Formula  Space group  Case  Method  Remark  Substitution energy E$_{sub}$ [eV]
Ge1 S2 Sb2 Te2  R3m, No. 160  Pb substitutional on Sb (next to 3 S and 3 Te), 1 in 8  MS2  doubtful: it includes the strain energy of another functional's geometry  -0.50
C5 Ge1 Si4  P3m1, No. 156  Bi substitutional on Si (site 2 of 4), 1 in 16  PBE  -  6.03
C6 Si5 Sn1  P3m1, No. 156  Al substitutional on Si (site 5 of 5), 1 in 15  PBEsol  doubtful: it includes the strain energy of another functional's geometry  0.98
columbium  Im$\bar{3}$m, No. 229  substitutional Hf, 1 in 32  r²SCAN  -  0.24
Mg2 Sb2 Sr1  P$\bar{3}$m1, No. 164  Ag substitutional on Mg, 1 in 12  PBEsol  -  1.29
TiAu2  I4/mmm  Nb substituting for Ti, 1 in 9  MACE-MPA-0 (machine-learned potential)  -  1.18
pyrite-type silicon diphosphide  -  Ge substitutional on Si, 1 in 8  optB86b-vdW  doubtful: it includes the strain energy of another functional's geometry  0.71
La1 O4 Rb1 Ti1  I4mm, No. 107  N substitutional on O (5-fold site), 1 in 20  PBEsol  -  5.75
Ba2 F3 H1  R3m, No. 160  O substitutional on F (site 3 of 3), 1 in 12  vdW-DF2  doubtful: it includes the strain energy of another functional's geometry  4.04
Cd1 O2 Zn1  P3m1, No. 156  Cu substitutional on Zn (site 2 of 2), 1 in 8  MACE-MPA-0+D3(BJ) (machine-learned potential)  -  2.38
C15 TaCo2  Fd-3m  Nb substituting for Ta, 1 in 8  LDA  doubtful: it includes the strain energy of another functional's geometry  0.19
θ-Al$_2$Cu  -  Zn substitutional on Al, 1 in 16  LDA  doubtful: it includes the strain energy of another functional's geometry  0.41